Calculated properties

[r2SCAN+rVV10] a-Si3N4 with 4.3 F/nm² and 4.3 NH/nm², reaction N-H* + SiMe3(NMe2) → N-SiMe3* + HNMe2 (SiMe3(NMe2) = (dimethylamino)trimethylsilane), 1.16 nm² cell (remark: its edge-sharing tetrahedra may be unusually reactive; one patch of a glass that a learned potential made; the slab has a lower form): length of the new Si-N bond in the product = 1.74 Å